We ran B3LYP-D4/C-PCM on the second transition state in the aqueous oxidation of the In-Sb bond of In(OH)2(H2O)-SbH2 (a cluster model of InSb) by H2O2 (3 further explicit waters, etchant at 1 mol/L, multistep oxidation; at this point: Sb-O forms, In-Sb breaks, O-O breaks and H transfer) and found that its In-Sb distance (bond to the leaving group) is 2.974 Å and its magnitude of the imaginary frequency is 541 cm-1. When the first transition state in the aqueous cleavage of the In-Sb bond of InCl2(H2O)-SbH2 (a cluster model of InSb) by water (3 further explicit waters, in pure water, hydrolysis; at this point: H transfer) is calculated with B3LYP-D4/C-PCM, the In-Sb distance (bond to the leaving group) is 2.770 Å and the magnitude of the imaginary frequency is 520 cm-1.